- Pnma MgB4 (001) on Pnma SnS (100): r2SCAN+rVV10 with HSE06 band edges hole barrier from MgB4 into SnS 0.976 eV, electron barrier from SnS into MgB4 0.421 eV
- Im-3m Mo (100)/Ia-3 Lu2O3 (100) junction: r2SCAN+rVV10 minimum interfacial distance 1.97 Å, interface dipole (ID) 2.34 eV